Compound & Space group & System & Method & Remark & Result & lab value \\
\hline
AgAlSe2O8 & C2/m & at 6 GPa & TPSS & - & electron effective mass 0.45 m_e & - \\
monoclinic MgVPO6 & Cm & - & AM05 & doubtful: it includes the strain energy of another functional's geometry & formation energy -2.31 eV/atom & - \\
Cu2Au3Sb & Cmmm & - & PBEsol & without LO-TO splitting & highest zone-center phonon 152 cm-1 & - \\
rhombohedral yttrium nickel tantalum oxide YNi2TaO6 & R3 & cell parameters taken from ScNi2TaO6 & HSE06 & - & bulk modulus 210 GPa & - \\
orthorhombic Pt-Ir-Cu-Al compound Pt3Ir2CuAl6 & Cmmm & - & PET-OMat-S (machine-learned potential) & - & lowest optical phonon at the zone centre (negative if imaginary) 61.53 cm⁻¹ & - \\
cubic yttrium gallium oxide Y3GaO & Pm-3m & - & LDA & - & Poisson's ratio (Hill average) 0.259; longitudinal speed of sound in a polycrystal 5.414 km/s; transverse speed of sound in a polycrystal 3.087 km/s; elastic Debye temperature 379.4 K & - \\
orthorhombic tantalum cobalt silicide TaCo3Si5 & Imm2 & - & LDA & - & density of states within about 0.2 eV of the Fermi level 0.407 states/eV per atom & - \\
tetragonal palladium boride Pd2B & I4/mcm & cell parameters taken from Co2B & BLYP & - & theoretical band gap 0.00 eV & - \\
triclinic PdO2F5 & P1 & at 1.5 GPa & rev-vdW-DF2 & - & density of states within about 0.2 eV of the Fermi level 0.722 states/eV per atom & - \\
monoclinic Fe-Pt-Co compound Fe4Pt3Co & C2/m & - & PBEsol & - & mean distance from the Co site to its 12 nearest neighbours 2.592 Å & - \\
PtSi4 & Ccce & at 7.5 GPa & WC & - & density of states within about 0.2 eV of the Fermi level 0.115 states/eV per atom & - \\
rhombohedral nickel titanium oxide NiTiO3 & R32 & R32-ordered, unlike-pair fraction 88% & PBEsol & not the ground state & formation energy -2.14 eV/atom & NiTiO3 (R-3): formation enthalpy = -1201 kJ/mol (298 K) \\
monoclinic C6Br4O6Ru2 & C2/m & at 8 GPa & HSE06+D3 & - & theoretical band gap 3.36 eV & - \\
orthorhombic Mg-Ti-Zn-Ga compound MgTiZnGa & Pmmm & - & PBEsol & - & volume 15.8 Å³/atom & - \\
Mn3Pt5 & P4/mmm & - & PET-OMat-S (machine-learned potential) & not the ground state & elastic constant C44 78.50 GPa; Poisson's ratio (Hill average) 0.321; longitudinal speed of sound in a polycrystal 3.949 km/s; transverse speed of sound in a polycrystal 2.027 km/s; elastic Debye temperature 273.8 K & - \\
cubic lanthanum silver silicide La2AgSi & Fm-3m & - & optB86b-vdW & - & formation energy -0.46 eV/atom & - \\